Computed values

## IrMoO<sub>5</sub> in Amm2, #38, (010) slab, 9.8 Å film
revPBE results
vacuum work function: 5.05 eV

## HfGa2-type TiAl<sub>2</sub>, (001) slab, 12.1 Å film
DFT (PBEsol) results
vacuum work function: 4.34 eV

## tetrataenite (NiFe), (110) slab, 7.0 Å film
DFT (PBEsol) results
vacuum work function: 4.73 eV

## NiAl5 in Cmmm, (100) surface, 7.8 Å film
revPBE results
vacuum work function: 4.18 eV

## ZrVC<sub>2</sub> in R-3m, #166, (10-10) slab, 3.6 Å film
DFT (PBEsol) results
vacuum work function: 3.33 eV

## IrCuAl2 in P4/mmm, (110) surface, 8.4 Å film
DFT (PBE) results
vacuum work function: 4.65 eV

## HfPtSi2 in Pmn21, (010) surface, 5.7 Å film
DFT (PBEsol) results
vacuum work function: 4.51 eV

## Ni, (111)-oriented film, about 12 Å thick
DFT (PBE) results
vacuum work function: 5.03 eV

## MgBi in P-6m2, (11-20) surface, 9.1 Å film
DFT (LDA) results
vacuum work function: 3.68 eV

## PtCuAl<sub>4</sub> in I422, #97, (100) slab, 9.2 Å film
DFT (PBE) results
vacuum work function: 4.16 eV

## Co in Fm-3m, #225, (001) slab, 19.1 Å film
RPBE results
vacuum work function: 3.77 eV
observed: Co (fcc, Fm-3m): work function = 5 eV

## L12 Ni3Mn in Pm-3m, (111) surface, 4.0 Å film
DFT (PBEsol) results
vacuum work function: 4.85 eV